First-principles data

crystal	space group	method	remark	harmonic mean of the directional hole effective masses [m_0]
C₃₂H₃₄N₂O₂Te₂	P-1	r2SCAN+D3(BJ)	doubtful	2.845